compound; space group; system; theory; remark; result
TaN (tantalum nitride); P-6m2, No. 187; substitutional aluminum impurity at the tantalum site; RPBE on r2SCAN geometries; not checked against measurements; solution energy (against bulk Al and bulk Ta) 2.33 eV
Ni3Al (trinickel aluminide); Pm-3m, No. 221; Cl trapped at a vacancy of Ni, Cl coordinated by 4 Ni and 4 Al, vacancy formation energy included, Cl referenced to Cl2 gas and removed Ni to elemental Ni; r²SCAN; "not checked against measurements; run without spin, though r2SCAN would give the crystal moments"; "solution energy (without zero-point energy) 2.25 eV; solution energy (with zero-point energy) 2.28 eV"
an extra Rh atom in amorphous Ru50Zr50; -; relaxed from the largest voids, mean over sites; r²SCAN; "not checked against measurements; a learned potential made the glass"; "solution energy (against bulk Rh) -0.73 eV; solution energy at the easiest hop's saddle (against bulk Rh) 0.32 eV"
interstitial Co in amorphous Si2N2O; -; charge state q = +2, electron chemical potential at midgap, average over the cells' most stable sites; HSE06 on r2SCAN geometries; "not checked against measurements; a learned potential made the glass; the guest binds to a flaw of the glass in some cells; the glass settled further in some cells"; solution energy (against a free Co atom) -1.01 eV
an extra Rh atom in amorphous W36Si14N50; -; relaxed from the largest voids, mean over sites; PBEsol on r2SCAN geometries; "not checked against measurements; a learned potential made the glass; the glass settled further at some sites"; solution energy (against bulk Rh) 0.33 eV
hydrogenated amorphous carbon (a-C:H) with 36% H (modelled as C96H54); -; one NH3 molecule, at one cell's lowest site, centred 2.6 Å from the nearest atom of the undisturbed glass, closest contact H to H 2.43 Å; PBE0-D3(BJ) on r2SCAN+rVV10 geometries; "not checked against measurements; the glass is a bond-switching model; for the intact gas, which may also react with the glass"; solution energy (from the free gas, negative if bound) -0.51 eV
interstitial Ru in amorphous Si3N4; -; charge state q = +2, electron chemical potential at midgap, average over the cells' most stable sites; HSE06 on r2SCAN geometries; "not checked against measurements; a learned potential made the glass; the guest binds to a flaw of the glass in some cells"; solution energy (against a free Ru atom) -2.34 eV
organosilica glass (SiCOH) with Si:CH3 = 3:1 (model composition Si30C10O55H30); -; one Kr atom, deepest energy well in a single cell, centered 2.62 Å from the closest atom of the undisturbed matrix, with a closest contact of 2.92 Å between Kr and H; PBE0-D3(BJ) on r2SCAN+rVV10 geometries; "not checked against measurements; the glass is a bond-switching model"; solution energy (from the free gas, negative if bound) -0.23 eV